According to SevenNet-0 (machine-learned potential), NdBiSbO$_{4}$I (space group I4/mmm) has a transverse speed of sound in a polycrystal of 1.845 km/s and an elastic Debye temperature of 229.8 K.

At the GGA-PBEsol level, intermetallic Pt$_{5}$NiCu$_{4}$ (space group P4/mmm) shows a transverse speed of sound in a polycrystal of 2.163 km/s and an elastic Debye temperature of 306.5 K.

According to PET-MAD-S 1.6+D3(BJ) (machine-learned potential), Ba2SrAu2Zn2As4 (space group C2/m) has a transverse speed of sound in a polycrystal of 2.102 km/s and an elastic Debye temperature of 238.0 K.

At the SevenNet-l3i5 (machine-learned potential) level, CsZnCdBO$_{3}$Cl$_{2}$ (space group R3) shows a transverse speed of sound in a polycrystal of 1.782 km/s and an elastic Debye temperature of 199.9 K.

According to PET-OMAD-S (machine-learned potential), intermetallic Sc$_{4}$Li$_{2}$AlGa$_{3}$ (space group Amm2) has a transverse speed of sound in a polycrystal of 3.038 km/s and an elastic Debye temperature of 376.7 K.

According to CHGNet 0.3.0+D3(BJ) (machine-learned potential), Lu2NbVO8 (space group C2) has a transverse speed of sound in a polycrystal of 2.369 km/s and an elastic Debye temperature of 350.8 K.

At the GGA-PBEsol level, Pt5Ni4Cu (space group P4/mmm) shows a transverse speed of sound in a polycrystal of 2.441 km/s and an elastic Debye temperature of 346.8 K.

At the GGA-PBEsol level, RuIr4Co3 (space group P4/mmm) shows a transverse speed of sound in a polycrystal of 3.406 km/s and an elastic Debye temperature of 483.5 K.

According to PET-OMat-S (machine-learned potential), Sc$_{8}$BiSbSe$_{6}$ (space group Cmmm) has a transverse speed of sound in a polycrystal of 2.542 km/s and an elastic Debye temperature of 300.6 K.

At the MACE-MPA-0 (machine-learned potential) level, intermetallic FeAgPd$_{5}$Cu$_{2}$ (space group Fmm2) shows a transverse speed of sound in a polycrystal of 2.217 km/s and an elastic Debye temperature of 303.0 K.

According to PET-OMAD-S (machine-learned potential), monoclinic Ta₄MoRuC₂N₄ (space group Cm) has a transverse speed of sound in a polycrystal of 2.520 km/s and an elastic Debye temperature of 375.5 K.

At the SevenNet-l3i5 (machine-learned potential) level, nickel molybdenum aluminum boride (Ni$_{3}$MoAl$_{2}$B$_{4}$) (space group Cm) (remark: doubtful: it relaxed to a cell whose proportions differ from the given one's by over 8%) shows a transverse speed of sound in a polycrystal of 3.225 km/s and an elastic Debye temperature of 501.2 K.

According to PET-OMAD-S (machine-learned potential), Cs8Rb2KNaAs4 (space group Imm2) has a transverse speed of sound in a polycrystal of 1.304 km/s and an elastic Debye temperature of 124.0 K.

According to PET-OMat-S (machine-learned potential), nickel platinum sulfide (NiPtS$_{2}$) (space group I4$_{1}$22) has a transverse speed of sound in a polycrystal of 2.027 km/s and an elastic Debye temperature of 262.4 K.

At the PET-OMAD-S (machine-learned potential) level, Pt4As7N (space group R3) shows a transverse speed of sound in a polycrystal of 2.556 km/s and an elastic Debye temperature of 330.6 K.

At the PET-OMat-S (machine-learned potential) level, intermetallic Ni$_{6}$CoCu$_{2}$In$_{6}$ (space group R$\bar{3}$) shows a transverse speed of sound in a polycrystal of 1.996 km/s and an elastic Debye temperature of 264.5 K.